DFT results

Q: What does RPBE + defect scattering theory give for interstitial H (H_i) in cubic RuAl (Pm-3m, cubic) (remark: not checked against measurements)?
A: The dilute-limit defect resistivity per at.% is 0.643 μΩ cm per at.%.

Q: What does PBEsol + defect scattering theory give for W substituting for Si (W_Si) in orthorhombic TiSi2 (Cmcm, orthorhombic) (Si site, Wyckoff 4c, nearest neighbor Si, dNN = 2.51 Å) (remark: not checked against measurements)?
A: The direction-averaged residual resistivity per atomic percent in the dilute limit is 92.7 μΩ cm per at.%.